Within r2SCAN meta-GGA, an Y-for-Ga substitution in zinc-blende gallium antimonide in F-43m (neutral, Y relaxed off-center, resembling a vacancy-interstitial pair) is found to have an on-site force constant of Y along the softest direction of 5.5 eV/Å², a middle eigenvalue of the on-site force-constant matrix of Y of 8.2 eV/Å² and a largest eigenvalue of the on-site force-constant matrix of Y of 8.2 eV/Å².